Compound; Space group; System; Method; Calculated direct band gap [eV]
C2N2S2Se; Pnma; external pressure of 0.5 GPa; evGW0@PBEsol; 4.454
Cs2SnF2Br4; C2/m; -; B3PW91; 4.107
C10H8As3O6Ta; C2; -; HISS; 2.771
B4N2PAs; Cm; -; hybrid DFT (HSE06); 1.117